Computed values

r2SCAN on HSE06 geometries run on monoclinic HfO2, sulfur at the oxygen position (S_O), charge +3, spin 1/2, on the O site with 3 Hf at a mean 2.08 Å, about C1 symmetry, nucleus: O with 3 Hf at 2.06 to 2.15 Å, 2.53 Å from the atom with the most spin (remark: this charge is never the stable one; in a test radical the isotropic part was over 25% off the all-electron value) finished: Fermi contact hyperfine coupling a_iso of ¹⁷O = -30.3 MHz, uniaxial hyperfine constant b of the oxygen-17 nucleus (A∥ = a + 2b) = -15.0 MHz